First-principles data

Task: estimate the DFT-PBEsol result for an isolated sheet of silicon ditelluride.
Answer: work function 4.81 eV

Task: estimate the rev-vdW-DF2 result for an isolated sheet of vanadium ditelluride (double layer, interlayer rotation 180°, Te at the V top site).
Answer: work function 5.20 eV

Task: estimate the r²SCAN+D3(BJ) result for a sheet of IrO2 (two layers, parallel, O over a deeper O).
Answer: work function 6.68 eV

Q: What does optB88-vdW give for an isolated sheet of titanium diselenide (double layer, interlayer rotation 180°, Se at the Ti top site) (remark: doubtful)?
A: The work function is 5.66 eV.

Q: What does DFT-r2SCAN give for a sheet of TiSSe (two layers, turned 180°, Se over Se)?
A: The work function is 5.57 eV.

Task: estimate the DFT (LDA) result for an isolated sheet of zirconium ditelluride (double layer, interlayer rotation 180°, Te–Te eclipsed across the interface).
Answer: work function 5.15 eV

Q: What does rev-vdW-DF2 give for an isolated sheet of NiSO (double layer, interlayer rotation 180°, O–O eclipsed across the interface) (remark: doubtful)?
A: The work function is 5.39 eV.

Q: What does DFT (LDA) give for an isolated sheet of ferrous bromide (two monolayers in the same orientation, bromine above bromine)?
A: The work function is 5.38 eV.

Q: What does optB88-vdW give for a sheet of MoSTe (two layers, parallel, S over Mo) (remark: doubtful)?
A: The work function is 3.66 eV.

Q: What does DFT (LDA) give for an isolated sheet of SnSeTe (double layer, interlayer rotation 180°, Te at the Se top site) (remark: doubtful)?
A: The work function is 5.34 eV.

Q: What does r²SCAN+rVV10 give for a sheet of NbS2 (two layers, parallel, S over S)?
A: The work function is 6.26 eV.

Q: What does DFT (LDA) give for an isolated sheet of diindium tritelluride?
A: The work function is 5.50 eV.

Task: estimate the PBE+D3(BJ) result for a sheet of NbSSe (two layers, turned 180°, Se over S) (remark: doubtful).
Answer: work function 5.86 eV

Task: estimate the DFT (LDA) result for a sheet of TaSe2 (two layers, turned 180°, Se over Se).
Answer: work function 5.67 eV

Task: estimate the DFT (LDA) result for an isolated sheet of GeBiSbTe4 (bilayer, 180° twist, Te above subsurface Te) (remark: doubtful).
Answer: work function 5.39 eV

Task: estimate the DFT (LDA) result for a sheet of GeSb2Se4 (two layers, parallel, Se over a deeper Se) (remark: doubtful).
Answer: work function 4.61 eV